Simulation summary

r2SCAN predicts that Ga2Al2GeO8 (C2/m) (at 300 K) has a median phonon group velocity (heat-carrying modes, κ_max direction) of 3.3 km/s and a median relaxation time of heat-carrying phonons along the highest-κ direction of 11 ps.
r²SCAN+rVV10 predicts that Ba2MgP2 (Cmc21, orthorhombic) (at 300 K) has a median v_g of heat-carrying phonons along the direction of lowest κ of 1.8 km/s and a median relaxation time of heat-carrying phonons along the lowest-κ direction of 21 ps.